Computed values

According to r²SCAN+rVV10 shifted to the HSE06 gap, Ca1 Cl4 Fr2 (I4/mmm) has a zero-frequency electronic refractive index of 1.65, a high-frequency dielectric constant of 2.72, a 589 nm refractive index of 1.67, an optical birefringence (λ → ∞) of 0.006, a double refraction for 589 nm light of 0.006 and an Abbe number V_d of 48.
At the r2SCAN level, Mg1 O6 Sb1 Sr2 (R-3) shows a ρλ along the worst axis of 36.1 ×10⁻¹⁶ Ω m² and a spin polarization P of the electric current of -100 %.
At the HSE06 level, Bi1 Ca1 O3 (R3) shows a calculated bandgap of 2.82 eV.
According to r²SCAN+U shifted to the HSE06 gap, Sr2NiPaO6 (C2/m) has a zero-frequency electronic refractive index of 2.23, a high-frequency dielectric constant of 4.99, a 589 nm refractive index of 2.49, an optical birefringence (λ → ∞) of 0.291, a double refraction for 589 nm light of 0.538 and a direct absorption onset at α = 1 μm⁻¹ of 2.07 eV.